Calculated properties

Fe3Co4PdB8 in No. 1 was studied in GGA-PBEsol, where its avg. distance from Fe to its 7 NNs equals 2.114 angstrom.